r²SCAN ΔSCF on r²SCAN+rVV10 geometries gives a surface Ir atom (bonded to 9 Ir, and to Cl of the adsorbate; 0.1 Å above the adsorbate-free surface's top heavy atom) beside intact adsorbed MoO2Cl2 on bare Ir(111) (coverage 0.98 per nm²) (remark: its lab check passed, but had no case like this; partly dissociated, with a bond stretched by over 18%; at best metastable, as a reacted form is lower) an Ir 4f7/2 core-level binding energy (CLBE, Fermi-level reference, aligned to one measured peak) of 60.63 eV, a ΔEB(Ir 4f7/2) relative to the substrate line of -0.18 eV, an initial-state term of ΔEB(Ir 4f7/2) relative to the substrate line of -0.22 eV and an Ir 4f7/2 XPS shift due to final-state effects, measured from the substrate's own peak of 0.04 eV.